Computed values

HSE06 hybrid DFT gives a thin (100)-oriented layer of YCo2BGe (about 7 Å thick (on the ordered crystal's own axes), with Ni for the outermost Co) a density of states within about 0.2 eV of the Fermi energy of 0.327 states/eV per atom.
AM05 gives TaWCo4(10-10) [P-3m1, no. 164] (4.0 Å film) a magnetic moment per atom of 0.35 Bohr magnetons per atom.
r2SCAN meta-GGA gives Hf substituting for Zr in ZrAl3 [C2/m] (1 in 8) a density of states within about 0.4 eV of the Fermi energy of 0.245 states/eV per atom.
r2SCAN meta-GGA gives PtPdGe2 [Pmn21] a Debye temperature Θ_D from the average sound velocity of 304.0 K.
HSE06 hybrid DFT gives Va_N[0] (site 2 of 3) in Al2B4N5As [R3, no. 146] (48-atom cell) a theoretical widest band gap in the vicinity of the Fermi level of 1.084 eV, a theoretical ε(lowest unoccupied) − ε(highest occupied) of 0.763 eV, a net spin magnetic moment per cell of 1 μ_B and a largest local spin magnetic moment μ_spin of 0.109 μ_B.
r2SCAN meta-GGA predicts that Sn2Ge6SeS3Te4 [Pm, no. 6] (remark: doubtful: it includes the strain energy of another functional's geometry) has a formation enthalpy of -0.12 eV per atom.
HSE06 hybrid DFT gives Y6RuSb2 [P-62m, no. 189] a density of states within about 0.4 eV of the Fermi energy of 0.754 states/eV per atom.
HSE06 hybrid DFT gives Y2PdAs2(11-20) [P63mc, no. 186] (8.5 Å film) a theoretical bandgap energy of 0.54 eV.
r2SCAN+D3(BJ) predicts that Li substituting for Mg in MgZn3Si2O8 [Imm2] (1 in 4) has a net spin magnetic moment per cell of 0.967 μ_B and a largest local spin magnetic moment μ_spin of 0.074 μ_B.
GGA-PBEsol gives K5AuP2(11-20) [R-3m, no. 166] (5.6 Å film) an E_vac − E_F of 1.82 eV.
HSE06 hybrid DFT gives ordered Ga0.6Al0.4P(100) [Imm2, no. 44] (7.7 Å film) a CBM depth below vacuum of 3.98 eV.
GGA-PBEsol gives a neutral N vacancy (site 1 of 3) in Ga6Al2N3As5 [P1] (32-atom cell, from the pure elements) a formation energy of 1.52 eV.
GGA-PBEsol predicts that Va_Ni[0] (site 2 of 2) in Ni2Ag2Cu2Al9 [P3m1, no. 156] (45-atom cell, from the pure elements) has a formation energy of 2.06 eV.
WC predicts that a neutral Tl-on-Mo antisite (5-fold site) in TlMo2O2Cl7 [P-1] (24-atom cell, from the pure elements) (remark: doubtful: it includes the strain energy of another functional's geometry) has a formation energy of 4.80 eV.
HSE12 gives RbBeCl3 [C2/m, no. 12] a theoretical widest band gap in the vicinity of the Fermi level of 7.301 eV and a theoretical ε(lowest unoccupied) − ε(highest occupied) of 7.301 eV.
r2SCAN meta-GGA predicts that Nb_Hf in HfZr3WC5 [R3m, no. 160] (1 in 4) has a lattice parameter a of 3.266 Å, a lattice parameter c of 39.89 Å, a mean dopant-site bond length (CN = 6) of 2.268 Å and a volumetric strain based on volume per atom of -0.222 %.